Within r²SCAN, the point defect Au_{Ga} in beta-gallium sesquioxide (charge -2, on the Ga site with 6 O at 1.94 to 2.07 Å, atom: Ga with 6 O at 1.87 to 2.06 Å, 3.1 Å from the defect) is found to have a ground-state Bader charge of Ga of 2.01 e and a Bader charge difference Δq of Ga (defective minus pristine crystal) of 0.01 e.
Within r²SCAN, the point defect Rh_{i} in GaN (gallium mononitride) (charge +3, atom: Ga with 4 N at 1.81 to 2.07 Å and 1 Rh at 2.32 Å, 2.3 Å from the defect) is found to have a ground-state Bader charge of Ga of 1.59 e and a Bader charge difference Δq of Ga (defective minus pristine crystal) of -0.02 e.